DFT results

tetragonal Sr2Rh4NiP3 (P-4m2, tetragonal) | MACE-MPA-0 (machine-learned potential) | B0 130 GPa